trigonal InScYN3 (No. 156), -3% biaxial strain in the (0001) plane; r2SCAN; strain normal to the (0001) plane 1.593 %
trigonal InAg2PdCo (No. 156), +1.6% biaxial strain in the (0001) plane; r2SCAN; strain normal to the (0001) plane -1.387 %
rhombohedral AlIn2ScN4 (No. 160), -1% biaxial strain in the (0001) plane; PBEsol; strain normal to the (0001) plane 0.484 %
rhombohedral Ga3In2NAs4 (No. 160), +1% biaxial strain in the (0001) plane; r2SCAN; strain normal to the (0001) plane -0.483 %
Ga4B2As3Sb3 (P3m1), +1% biaxial strain in the (0001) plane; r2SCAN; strain normal to the (0001) plane -0.385 %
rhombohedral Ir3CoSb4Te4 (No. 146), -1.2% biaxial strain in the (0001) plane; HSE06; strain normal to the (0001) plane 0.732 %
rhombohedral Al3InAs2Sb2 (No. 160), +3% biaxial strain in the (0001) plane; HSE06; strain normal to the (0001) plane -1.480 %
3R-WS2 (No. 160), +1.2% biaxial strain in the (0001) plane; rev-vdW-DF2; strain normal to the (0001) plane -0.697 %